{"formula": "rhombohedral Cd2Hg2Te7Zn3", "sg": "R3m, rhombohedral", "xc": "PET-OMat-S (machine-learned potential)", "lowest q = 0 optical phonon frequency ν_opt (minus sign if imaginary) [cm⁻¹]": 15.46}
{"formula": "rhombohedral Cu2InSn4", "sg": "R-3m, rhombohedral", "case": "(11-20) in-plane biaxial strain of +2%, no out-of-plane cell relaxation", "xc": "DFT-PBEsol", "remark": "without LO-TO splitting", "highest Γ-point phonon frequency [cm⁻¹]": 145}